SrCaSi2N4 in I-4 / DFT-HSE06 / calculated bandgap energy 5.00 eV
Hg4SiO4 in I41/a / G0W0 with spin-orbit coupling / calculated bandgap energy 2.66 eV
RbZr₂F₉ in Pnma / DFT-HSE06 / calculated bandgap energy 7.94 eV
zircon-type LuPO₄ / DD-r2SCANH with spin-orbit coupling / calculated bandgap energy 9.86 eV [lab value: band gap = 8.27 eV (approximate)]
MgZn₂Cl₆ in I2₁2₁2₁ / rev-vdW-DF2 / calculated bandgap energy 4.13 eV
LiAsF₆ in Fm3̄m / DFT-HSE06 / calculated bandgap energy 8.06 eV
KSiPTe in Cc / DD-r2SCANH with spin-orbit coupling / calculated bandgap energy 2.32 eV
Ga₃AsS₃ in Pc / DFT-HSE06 / calculated bandgap energy 2.65 eV